First-principles data

Crystal, Symmetry, System, Theory, Result
Ca₃ZnO, "I4/mcm, tetragonal", (001) face, r²SCAN, surface energy per unit area 0.63 J/m2
Sc₃FeAl₃Ge₂, "P6̄2m, hexagonal", -, r²SCAN, formation energy per atom -0.69 eV atom⁻¹